First-principles data

- Mn<sub>6</sub>IrGa (P-6m2): r²SCAN ρ<sub>calc</sub> 8.60 g/cm^3, formation energy with respect to competing phases 2 meV atom⁻¹, cohesive energy 3.92 eV atom⁻¹, D(E<sub>F</sub>) 0.49 per eV per atom
- Re4OsPd3 (P-6m2): r²SCAN ρ<sub>calc</sub> 17.79 g/cm^3, cohesive energy 6.35 eV atom⁻¹, D(E<sub>F</sub>) 1.12 per eV per atom
- Na2PtH6 (Fm-3m): GGA-PBE ρ<sub>calc</sub> 4.12 g/cm^3, cohesive energy 2.73 eV atom⁻¹
- KCr<sub>2</sub>O<sub>3</sub> (R-3m): r²SCAN ρ<sub>calc</sub> 4.50 g/cm^3, cohesive energy 4.79 eV atom⁻¹, D(E<sub>F</sub>) 0.031 per eV per atom
- LiCa<sub>4</sub>MnRu<sub>2</sub>O<sub>12</sub> (P2<sub>1</sub>/c): r2SCAN+U ρ<sub>calc</sub> 4.65 g/cm^3, formation energy with respect to competing phases 5 meV atom⁻¹, D(E<sub>F</sub>) 0.29 per eV per atom
- Mn<sub>3</sub>Rh<sub>4</sub>As (R-3m): r2SCAN+rVV10 ρ<sub>calc</sub> 9.78 g/cm^3, formation energy with respect to competing phases -7 meV atom⁻¹, cohesive energy 5.09 eV atom⁻¹, D(E<sub>F</sub>) 0.19 per eV per atom
- Cs<sub>2</sub>FeCrS<sub>4</sub> (C2): r²SCAN ρ<sub>calc</sub> 3.45 g/cm^3, formation energy with respect to competing phases -4 meV atom⁻¹, cohesive energy 3.83 eV atom⁻¹
- CsTiBr3 (P63/mmc): r2SCAN+rVV10 ρ<sub>calc</sub> 4.46 g/cm^3, formation energy with respect to competing phases -50 meV atom⁻¹, cohesive energy 3.74 eV atom⁻¹
- skippenite (Bi<sub>2</sub>TeSe<sub>2</sub>) (R-3m): r2SCAN+D4 ρ<sub>calc</sub> 7.48 g/cm^3, formation energy with respect to competing phases 41 meV atom⁻¹; vs experiment: density 7.94 g/cm³ (skippenite, calculated from X-ray cell)
- full-Heusler Co<sub>2</sub>CrAl: r²SCAN ρ<sub>calc</sub> 7.19 g/cm^3, formation energy with respect to competing phases 74 meV atom⁻¹, cohesive energy 4.33 eV atom⁻¹, D(E<sub>F</sub>) 0.53 per eV per atom
- MnHPO4 (Cc): r2SCAN+U ρ<sub>calc</sub> 3.30 g/cm^3, formation energy with respect to competing phases 2 meV atom⁻¹
- CuCrF<sub>6</sub> (P2/c): r2SCAN+U ρ<sub>calc</sub> 4.28 g/cm^3, formation energy with respect to competing phases 5 meV atom⁻¹
- Rb3Mg4Sb5O18 (C2), no spin: r2SCAN+rVV10 ρ<sub>calc</sub> 4.19 g/cm^3, cohesive energy 4.56 eV atom⁻¹
- α-sodium vanadyl phosphate: r²SCAN ρ<sub>calc</sub> 3.49 g/cm^3, formation energy with respect to competing phases -36 meV atom⁻¹, cohesive energy 5.47 eV atom⁻¹
- CoAsO<sub>4</sub> (Cmmm): r2SCAN+U ρ<sub>calc</sub> 6.16 g/cm^3
- ThCr2Si2-type BaRu2As2 (I4/mmm): r2SCAN+rVV10 ρ<sub>calc</sub> 7.69 g/cm^3, cohesive energy 5.16 eV atom⁻¹, D(E<sub>F</sub>) 0.329 per eV per atom
- Th6Si2P (I4/mcm): r²SCAN ρ<sub>calc</sub> 10.13 g/cm^3, formation energy with respect to competing phases 74 meV atom⁻¹, cohesive energy 6.07 eV atom⁻¹, D(E<sub>F</sub>) 0.59 per eV per atom
- perovskite potassium nickel trifluoride: r2SCAN+rVV10 ρ<sub>calc</sub> 4.09 g/cm^3, formation energy with respect to competing phases -27 meV atom⁻¹, cohesive energy 4.38 eV atom⁻¹; vs experiment: density 3.986 g/cm³ (cubic perovskite, 298 K, X-ray density)
- tetragonal potassium manganese fluoride (I4/mcm): r2SCAN+rVV10 ρ<sub>calc</sub> 3.50 g/cm^3, formation energy with respect to competing phases -25 meV atom⁻¹, cohesive energy 4.44 eV atom⁻¹; vs experiment: KMnF3 (perovskite, Pm-3m): density 3.42 g/cm³
- Rb2SiF6 (Fm-3m): r2SCAN+rVV10 ρ<sub>calc</sub> 3.64 g/cm^3, formation energy with respect to competing phases -83 meV atom⁻¹, cohesive energy 4.77 eV atom⁻¹; vs experiment: density 3.3383 g/cm³ (293 K)
- Fe<sub>2</sub>NiRh (P4/mmm): r²SCAN ρ<sub>calc</sub> 9.10 g/cm^3, formation energy with respect to competing phases 70 meV atom⁻¹, cohesive energy 4.97 eV atom⁻¹, D(E<sub>F</sub>) 0.78 per eV per atom
- K2Tl2Al3F13 (P21/m): r2SCAN+rVV10 ρ<sub>calc</sub> 4.64 g/cm^3, cohesive energy 4.85 eV atom⁻¹
- GeAs<sub>4</sub>Te<sub>7</sub> (P-1): rev-vdW-DF2 ρ<sub>calc</sub> 6.03 g/cm^3, formation energy with respect to competing phases 43 meV atom⁻¹, D(E<sub>F</sub>) 0.13 per eV per atom
- RbAg3S2 (C2/m): GGA-PBE ρ<sub>calc</sub> 5.46 g/cm^3, formation energy with respect to competing phases 23 meV atom⁻¹, cohesive energy 2.80 eV atom⁻¹
- potassium tetrafluoroaurate (KAuF<sub>4</sub>) (I4/mcm), spin-paired calculation: r²SCAN ρ<sub>calc</sub> 5.07 g/cm^3, cohesive energy 3.26 eV atom⁻¹; vs experiment: KAuF4 (KBrF4 type, I4/mcm): density 5.07 g/cm³ (powder, X-ray density)
- dimanganese nitride (Mn<sub>2</sub>N) (P4/nmm): r²SCAN ρ<sub>calc</sub> 6.11 g/cm^3, cohesive energy 4.24 eV atom⁻¹, D(E<sub>F</sub>) 0.304 per eV per atom; vs experiment: Mn2N (phase not stated): density 6.572 g/cm³ (X-ray density)
- Tl<sub>2</sub>Cd<sub>2</sub>Te<sub>3</sub> (C2/m): r²SCAN ρ<sub>calc</sub> 6.74 g/cm^3, formation energy with respect to competing phases 19 meV atom⁻¹, cohesive energy 2.33 eV atom⁻¹
- HfCrB<sub>4</sub> (Pbam): r²SCAN ρ<sub>calc</sub> 8.52 g/cm^3, formation energy with respect to competing phases 24 meV atom⁻¹, cohesive energy 6.46 eV atom⁻¹, D(E<sub>F</sub>) 0.27 per eV per atom
- TaSCl<sub>3</sub> (P-1): r2SCAN+rVV10 ρ<sub>calc</sub> 4.19 g/cm^3, formation energy with respect to competing phases 6 meV atom⁻¹, cohesive energy 4.55 eV atom⁻¹
- lithium tungstate-IV: GGA-PBE ρ<sub>calc</sub> 5.93 g/cm^3, formation energy with respect to competing phases 32 meV atom⁻¹, cohesive energy 5.67 eV atom⁻¹
- Sc2ZrNi4Si4 (Immm): GGA-PBE ρ<sub>calc</sub> 5.58 g/cm^3, cohesive energy 5.57 eV atom⁻¹, D(E<sub>F</sub>) 0.63 per eV per atom
- TaVFe<sub>6</sub> (P4/mmm): r²SCAN ρ<sub>calc</sub> 9.39 g/cm^3, formation energy with respect to competing phases 37 meV atom⁻¹, cohesive energy 5.13 eV atom⁻¹, D(E<sub>F</sub>) 0.51 per eV per atom